W₃Ta₃Al₂ [Pmm2, #25]
functional: MS1
E_form: -0.11 eV per atom

Ba2PbF6 [Immm]
functional: N12
remark: doubtful: it includes the strain energy of another functional's geometry
E_form: -3.46 eV per atom

bismuth orthotantalate [P1̄, #2]
functional: r2SCAN
E_form: -2.42 eV per atom

L-LiTa₃O₈
functional: r2SCAN
E_form: -3.04 eV per atom

theta-CuGa₂ [P4/mmm, #123]
functional: HSE06
remark: doubtful: it includes the strain energy of another functional's geometry
E_form: -0.09 eV per atom

Ti₂NbPt₃ [Imma, #74]
functional: GAM
remark: doubtful: it includes the strain energy of another functional's geometry
E_form: -0.61 eV per atom

AlIn₃B₄Sb₆As₂ [Cm, #8]
functional: rev-vdW-DF2
E_form: 0.33 eV per atom

platinum ditelluride [P6₃mc, #186]
functional: rVV10
E_form: -0.33 eV per atom
measured: PtTe2 (P-3m1): formation enthalpy -14 kcal/mol (298 K)

HfPdNiAl [P3̄m1, #164]
functional: r2SCAN+rVV10
E_form: -0.73 eV per atom

Mg₅ZrTa₃ [Imm2, #44]
functional: PBEsol
E_form: 0.15 eV per atom

Ti₂Co₃Ga [P3̄m1, #164]
functional: r2SCAN+rVV10
remark: doubtful: it includes the strain energy of another functional's geometry
E_form: -0.50 eV per atom

Rh3NiZn4 [P4/mmm]
functional: HSE06
E_form: -0.48 eV per atom

Hf3Ti2NbCoSb2 [Amm2]
functional: LDA
E_form: -0.45 eV per atom

DyAgPb [P6₃mc, #186]
functional: r2SCAN
E_form: -0.53 eV per atom

silver antimony ditelluride [C2/m, #12]
functional: GAM
E_form: 0.02 eV per atom
measured: AgSbTe2 (Fm-3m): formation enthalpy -44.5 kJ/mol, or -0.115 eV/atom (298 K, EMF)

TiMo2W3PtAl [P1]
functional: HSE06
E_form: -0.16 eV per atom